Calculated properties

Calculations on a free-standing 1.1 nm thick (11-20) film of Os (space group P63/mmc) (8 atomic layers, 300 K, current along [0001]) with RPBE on rescaled r²SCAN geometries (remark: not checked against measurements; the relaxation wasn't fully converged; functionals differ widely on its moments) yield a ballistic-limit G/W of 15.4 G₀/nm, an area-specific ballistic conductance G_bal/A of 1.08 ×10¹⁵ S/m², a conductance per unit cross section relative to bulk in the ballistic limit of 0.761 and a bulk-normalized conductivity (CRTA, same τ as bulk) of 0.362. Calculations on a free-standing 0.79 nm thick (101) film of Al3Ti (space group I4/mmm) (D022 structure, 9 atomic layers, both faces Al-terminated and cut 0.87 Å above the next Al layer, 300 K, current along [1-1-1]) with r2SCAN (remark: not checked against measurements) yield a ballistic-limit G/W of 3.96 G₀/nm, an area-specific ballistic conductance G_bal/A of 0.391 ×10¹⁵ S/m², a conductance per unit cross section relative to bulk in the ballistic limit of 0.757 and a bulk-normalized conductivity (CRTA, same τ as bulk) of 0.542. Calculations on a freestanding (110) thin film (t = 0.57 nm) of CuAl₂ (space group I4/mcm) (5-layer slab, Al-terminated on both sides, outermost Al–Al interlayer spacing 1.35 Å before relaxation, ordered Cl adlayer on the top surface at 4.9 atoms/nm², transport along [11̄1̄] at 300 K) with r2SCAN (remark: not checked against measurements) yield a ballistic-limit G/W of 5.60 G₀/nm, an area-specific ballistic conductance G_bal/A of 0.767 ×10¹⁵ S/m², a conductance per unit cross section relative to bulk in the ballistic limit of 0.803, a bulk-normalized conductivity (CRTA, same τ as bulk) of 0.564 and a fraction of the adsorbate-free film's ballistic conductance along the same lattice direction of 0.724. With PBEsol + non-self-consistent spin-orbit coupling on rescaled r²SCAN geometries, we obtain for a freestanding (0001) thin film (t = 0.8 nm) of MoP (space group P6̄m2) (5 atomic layers thick, P-terminated top and bottom, current in the [11̄00] direction at 300 K) (remark: not checked against measurements) a ballistic-limit G/W of 8.01 G₀/nm, an area-specific ballistic conductance G_bal/A of 0.786 ×10¹⁵ S/m², a conductance per unit cross section relative to bulk in the ballistic limit of 1.27 and a bulk-normalized conductivity (CRTA, same τ as bulk) of 0.520. Calculations on a freestanding (100) thin film (t = 3.1 nm) of CoSi₂ (space group Fm3̄m) (23 atomic layers thick, Si-terminated top and bottom, current in the [001] direction at 300 K) with RPBE on rescaled r²SCAN geometries (remark: not checked against measurements) yield a ballistic Landauer conductance per unit width at μ − EF = -0.2 eV of 34.7 G₀/nm, a ballistic Landauer conductance per unit width at μ − EF = -0.1 eV of 32.3 G₀/nm, a ballistic Landauer conductance per unit width at μ − EF = +0.1 eV of 29.0 G₀/nm and a ballistic Landauer conductance per unit width at μ − EF = +0.2 eV of 25.8 G₀/nm. With RPBE on rescaled r²SCAN geometries, we obtain for a freestanding (100) thin film (t = 0.77 nm) of Ir (space group Fm3̄m) (d = 4 ML, current parallel to [001], T = 300 K) (remark: not checked against measurements) a ballistic Landauer conductance per unit width at μ − EF = -0.2 eV of 19.9 G₀/nm, a ballistic Landauer conductance per unit width at μ − EF = -0.1 eV of 22.1 G₀/nm, a ballistic Landauer conductance per unit width at μ − EF = +0.1 eV of 20.8 G₀/nm and a ballistic Landauer conductance per unit width at μ − EF = +0.2 eV of 18.0 G₀/nm. With r2SCAN, we obtain for a freestanding (112) thin film (t = 1.13 nm) of NbAs (space group I4₁md) (thickness: 10 atomic layers, surfaces: nonequivalent, top termination: Nb, temperature: 300 K, current direction: [11̄0]) (remark: not checked against measurements; magnetic here, unlike the bulk, perhaps spuriously; functionals differ widely on its moments; very sensitive to the Fermi level) a ballistic-limit G/W of 0.711 G₀/nm, an area-specific ballistic conductance G_bal/A of 0.0486 ×10¹⁵ S/m², a conductance per unit cross section relative to bulk in the ballistic limit of 0.865, a bulk-normalized conductivity (CRTA, same τ as bulk) of 0.198 and a relative contribution of the majority spin channel to the total ballistic conductance of 94 %. Calculations on a freestanding (0001) thin film (t = 4.12 nm) of WC (space group P6̄m2) (29 atomic layers thick, W-terminated top and bottom, current in the [11̄00] direction at 300 K) with PBEsol on rescaled r²SCAN geometries (remark: not checked against measurements) yield a ballistic Landauer conductance per unit width at μ − EF = -0.2 eV of 22.3 G₀/nm, a ballistic Landauer conductance per unit width at μ − EF = -0.1 eV of 19.7 G₀/nm, a ballistic Landauer conductance per unit width at μ − EF = +0.1 eV of 15.8 G₀/nm and a ballistic Landauer conductance per unit width at μ − EF = +0.2 eV of 13.6 G₀/nm.